{"formula": "RhPtNiGa", "sg": "F-43m", "case": "(110) surface, 6.3 Å film", "xc": "DFT (r2SCAN)", "work function [eV]": 4.84}
{"formula": "Na2HgSnSe4(100) surface", "sg": "I-4", "case": "13.5 Å thick layer", "xc": "DFT-PBEsol", "specific surface energy [J m⁻²]": 0.18}